DFT results

According to RPBE, interstitial Cr in CoSi2 (Fm-3m) has a local magnetic moment of the Cr defect atom along the cell's of 1.48 μB.
According to RPBE, the point defect Cr_Al in cubic RuAl (Pm-3m) (remark: it's magnetic in only some functionals) has a local magnetic moment of the Cr defect atom along the cell's of 0.81 μB.
At the DFT (PBEsol) level, the point defect Cr_Au in cubic Au (Fm-3m) shows a local magnetic moment of the Cr defect atom along the cell's of 3.53 μB.